Computed values

| compound | space group | case | measured | method | remark | result |
|---|---|---|---|---|---|---|
| YSc2AlN4 | Cmmm | +2.4% biaxial strain in the (010) plane | - | PBEsol on HSE06 bands + SOC | doubtful | orientation-averaged electron mobility at room temperature 445.9 cm²/(V s); mean mobility of electrons parallel to the strained plane at room temperature 578.1 cm²/(V s); electron drift mobility at room temperature, perpendicular to the strain plane 181.7 cm²/(V s) |
| Sc3InN4 | I4/mmm | at 4.5 GPa | - | PET-OMat-S (machine-learned potential) | without LO-TO splitting | maximum zone-center phonon frequency (no LO-TO splitting) 525 1/cm |
| AlB2-type MoB2 | - | - | band gap 0 eV (hexagonal, metallic, no gap) | WC | - | computed band gap Eg 0.0 eV |
| Ga4AlPAs4 | R3m | -2.25% biaxial strain parallel to (0001) | - | r²SCAN | - | strain energy per atom 13.15 meV per atom; average in-plane stress (tensile positive) -4.363 GPa |
| BeZnS2 | P-4m2 | - | - | PBEsol | - | C13 67.87 GPa; C33 133.7 GPa; C44 61.04 GPa; Poisson's ratio (Hill) 0.275; vL (polycrystal) 6.573 km s⁻¹; transverse acoustic velocity vT in polycrystalline form 3.663 km s⁻¹ |
| Mg2LaTaO6 | R-3 | - | - | GAM | - | E_f -2.5 eV per atom |
| ScZrCdZn | P4mm | - | - | PBEsol | - | average DOS within approximately ±0.2 eV of the Fermi level 0.844 states/eV per atom; mean Fermi velocity ⟨vF⟩ 2.193 10⁵ m/s; isotropically averaged Drude plasma energy 2.934 eV; ħω_p,ab 2.745 eV; ħω_p,c 3.279 eV; ρ × λ (directional average) 19.23 10⁻¹⁶ Ω m² |
| MgZn2Te3 | Cmc21 | - | - | optB88-vdW | - | computed band gap Eg 1.4 eV |
| CuGePS | R3m | strained +1.12% in shear between [1-100] and [11-20] | - | LDA | - | computed band gap Eg 0.0 eV |
| Ga2B4As3Sb3 | P3m1 | - | - | r²SCAN | - | unit cell dimension a 3.754 angstrom; lattice parameter c 18.56 angstrom; crystallographic density Dx 5.667 g cm⁻³; ⟨dNN⟩ 2.231 angstrom |
| Hf2TiTe6 | P-3m1 | - | - | HSE06+D3(BJ) | - | C33 70.78 GPa; C44 30.93 GPa; Poisson's ratio (Hill) 0.172 |
| InAl3P2As2 | Amm2 | +2.4% uniaxial strain along [100] | - | WC | - | computed direct band gap 1.231 eV |
| K2PtS2 | Cmc21 | - | - | TASK | doubtful | harmonic mean of the directional hole effective masses 2.079 m0 |
| BaSrPF | P4/nmm | - | - | PET-MAD-S 1.6 (machine-learned potential) | - | K0 36 GPa |
| Sc3AlAsS3 | Immm | - | - | HSE06 | - | E_f -1.6 eV per atom |
| Cu2MnZrSe4 | Fmm2 | - | - | PBEsol | - | crystallographic density Dx 5.396 g cm⁻³; ⟨dNN⟩ 2.424 angstrom; unit cell dimension a 8.019 angstrom; unit-cell edge length b 8.032 angstrom; lattice parameter c 11.26 angstrom; ⟨d⟩ from the Se site to its 4 NNs 2.452 angstrom |
| Cd4STe3 | Pmn21 | - | - | HSE06 | - | computed band gap Eg 1.6 eV |
| C2F6S | P21/m | - | - | DD-r2SCANH | - | computed direct band gap 9.870 eV |
| OsRuFe2P8 | C2/m | uniaxially strained by -1% along [001] | - | HSE06 | - | computed band gap Eg 1.1 eV |
| ScSnTe3 | P-31m | - | - | rev-vdW-DF2 | - | E_f -0.6 eV per atom |
| In2O3 | R3m | - | In2O3 (Ia-3): band gap 2.61 eV | SCAN+rVV10 | - | computed band gap Eg 1.0 eV |
| CaPdAl6 | P4/mmm | - | - | GAM | doubtful: it relaxed to a cell whose proportions differ from the given one's by over 8% | average DOS within approximately ±0.2 eV of the Fermi level 0.310 states/eV per atom |
| HfAgGa2 | P4/mmm | on the lattice of NbAgGa2 | - | PBEsol | - | phonon-limited basal-plane resistivity at room temperature 14.76 micro-ohm cm; phonon-limited electrical resistivity ρc at room temperature 8.849 micro-ohm cm; electron-phonon interaction constant lambda 0.278; electronic mean free path at room temperature 12.36 nm |
| Ag2In2Se3S | Pm | +2% uniaxial strain along [010], other dimensions held | - | r²SCAN | without LO-TO splitting | maximum zone-center phonon frequency (no LO-TO splitting) 336 1/cm |
| CdCN2 | R-3m | -1.5% biaxial strain in the (11-20) plane | - | PET-OMat-S (machine-learned potential) | - | strain energy per atom 3.269 meV per atom; average in-plane stress (tensile positive) -2.567 GPa |
| AlSH | P-6m2 | - | - | TM | - | V/N 11 Å³/atom |
| InGa4AlNP5 | Cm | - | - | r2SCAN0 | - | computed band gap Eg 1.8 eV |
| Li6SbO5I | F-43m | - | - | LDA | - | me* 0.47 m0 |
| Ni3InSn2 | P6/mmm | +3% biaxial strain parallel to (0001) | - | SG4 | - | V/N 18 Å³/atom |
| SrN3Br | P21/m | - | - | PBEsol | - | Voigt–Reuss–Hill shear modulus 22.70 GPa; polycrystalline Young's modulus (Hill) 57.71 GPa; Poisson's ratio (Hill) 0.271; vL (polycrystal) 4.285 km s⁻¹; transverse acoustic velocity vT in polycrystalline form 2.401 km s⁻¹ |
| Nb2MoZn | P4/mmm | - | - | r²SCAN | without LO-TO splitting | maximum zone-center phonon frequency (no LO-TO splitting) 254 1/cm |
| MgZn5S2Te4 | Cm | - | - | r2SCAN+rVV10 | - | E_f -0.8 eV per atom |